triclinic BaFe2O3(OH)2·7H2O (space group P-1)
functional: r2SCAN+U+rVV10
formation energy: -1.30 eV atom⁻¹

orthorhombic SrSnO2 (space group Pbca)
functional: r²SCAN
average volume per atom: 18.6 Å3/atom

Zr3Mo2Co2Si2 (space group P21/m)
functional: r²SCAN
density ρ: 7.51 g/cm^3
decomposition energy ΔEd (compound minus competing phases): 161 meV/atom
atomization energy per atom: 5.67 eV atom⁻¹
density of states at the Fermi level: 0.70 per eV per atom

Co2NiIr3 (space group P-62m)
functional: r²SCAN
density ρ: 16.21 g/cm^3
decomposition energy ΔEd (compound minus competing phases): 21 meV/atom
atomization energy per atom: 5.90 eV atom⁻¹
density of states at the Fermi level: 0.66 per eV per atom